crystal  symmetry  case  functional  adsorption energy E_ads of N at the r2SCAN level [eV]  adsorption energy E_ads of O at the r2SCAN level [eV]  r2SCAN-calculated ΔΔE_ads(N − O) [eV]
NiGe2  Cmce  (100) surface, slab: large  r2SCAN meta-GGA  0.59  0.40  0.187
MnFe2Co3  P4/mmm  (110) surface, slab: large  r2SCAN meta-GGA  -1.29  -1.11  -0.18